Simulation summary

Tl₂Au₂UTe₄ (space group C2/m, no. 12) by r2SCAN+rVV10 shifted to the HSE06 gap -> n (λ = 589 nm, E at 32° to c) 3.74, RI at 589 nm (along b) 4.12, refractive index at 589 nm for light polarized at 53° to a 4.43
Cs₂La₄Cu₄S₉ (space group C2/m, no. 12) by r2SCAN+rVV10 shifted to the HSE06 gap -> refractive index at 589 nm for light polarized at 28° to a 2.61, RI at 589 nm (along b) 2.69, n (λ = 589 nm, E at 45° to c) 2.75
C₃₉H₃₁NO₄S (space group P1, no. 1) by r2SCAN+rVV10 shifted to the HSE06 gap -> n (λ = 589 nm, E nearly ⊥ ab) 1.71, refractive index at 589 nm for light polarized at 7° to a 1.92, refractive index at 589 nm for light polarized at 11° to b 2.04
Ba₄PbO₅ (space group I4, no. 79) by r2SCAN shifted to the HSE06 gap -> refractive index at 589 nm (E ⊥ c) 2.18, refractive index at 589 nm for light polarized along c 2.13
Tl₃NdTm₂Se₆ (space group C2/m, no. 12) by r2SCAN+rVV10 shifted to the HSE06 gap -> RI at 589 nm (along b) 2.96, n (E ∥ a, λ = 589 nm) 2.96, refractive index n for 589 nm light polarised normal to (001) 3.08
SiOCl₂ (space group P1̄, no. 2) by r2SCAN+rVV10 shifted to the HSE06 gap -> n (λ = 589 nm, E at 45° to c) 1.58, refractive index at 589 nm for light polarized at 34° to b 1.58, refractive index nearly perpendicular to (100) at a wavelength of 589 nm 1.68
manganese metavanadate (space group P3̄1m, no. 162) by r2SCAN+U shifted to the HSE06 gap -> refractive index at 589 nm (E ⊥ c) 4.47, refractive index at 589 nm for light polarized along c 4.53
MnSc₂VO₆ (space group P1, no. 1) by r2SCAN+U shifted to the HSE06 gap -> refractive index at 589 nm for light polarized at 45° to b 2.22, refractive index at 589 nm for light polarized at 47° to b 2.38, n (λ = 589 nm, E at 38° to c) 2.54
C₄H₃BF₂LiNO₄ (space group Pnma, no. 62) by r2SCAN+rVV10 shifted to the HSE06 gap -> n (E ∥ a, λ = 589 nm) 1.53, RI at 589 nm (along b) 1.46, refractive index at 589 nm for light polarized along c 1.59
CsSmGeSe₄ (space group P2₁2₁2₁, no. 19) by r2SCAN+rVV10 shifted to the HSE06 gap -> n (E ∥ a, λ = 589 nm) 2.60, RI at 589 nm (along b) 2.58, refractive index at 589 nm for light polarized along c 2.43
HgC4N2H4Br2 (space group C2/m) by r2SCAN+rVV10 shifted to the HSE06 gap -> n (λ = 589 nm, E nearly ⊥ ab) 1.92, RI at 589 nm (along b) 1.96, refractive index at 589 nm for light polarized at 6° to a 2.17
KMgTiCl₆ (space group C2/c, no. 15) by r2SCAN+U+rVV10 shifted to the HSE06 gap -> n (λ = 589 nm, E at 31° to c) 1.72, refractive index at 589 nm for light polarized at 31° to a 1.74, RI at 589 nm (along b) 1.74